Computed values

Ga4Al4N7P (Cm), neutral Al vacancy (site 2 of 4), 32-atom cell, from the pure elements by MACE-MPA-0 (machine-learned potential) (remark: doubtful: a label or description may not fit the structure that was computed) -> E<sub>form</sub> 2.75 eV
(1 0 0)-oriented La<sub>3</sub>CoBi surface (No. 140), 14.9 Å film by r²SCAN -> mean density of states in a window of roughly ±0.2 eV centred on E<sub>F</sub> 0.705 states/eV per atom
h-BaTiO<sub>3</sub>, Ru dopant on a Ti site (site 1 of 2), 1 in 6 by r²SCAN -> cell spin magnetic moment 2 μ_B, maximum spin magnetic moment on a single atom 1.438 μ_B
Zr<sub>3</sub>Ti<sub>3</sub>SiAs<sub>2</sub> (No. 157), Bi dopant on an As site, 1 in 6 by HLE17 -> mean density of states in a window of roughly ±0.4 eV centred on E<sub>F</sub> 0.737 states/eV per atom
Ag<sub>3</sub>AuSe<sub>2</sub> (No. 155), Pb dopant on an Ag site, 1 in 12 by GGA-PBEsol -> ΔE<sub>sub</sub> 0.26 eV
FeCo<sub>4</sub>Al<sub>5</sub> (No. 123) by GGA-PBEsol -> wavenumber of the lowest-lying optical phonon at the Brillouin zone centre (negative if imaginary) 111.4 cm-1
BaAgSi (No. 198) by GGA-PBEsol -> wavenumber of the lowest-lying optical phonon at the Brillouin zone centre (negative if imaginary) 60.59 cm-1
MgZn<sub>2</sub>Te<sub>3</sub> (No. 36) by N12 -> calculated direct gap E<sub>g</sub>,dir 1.433 eV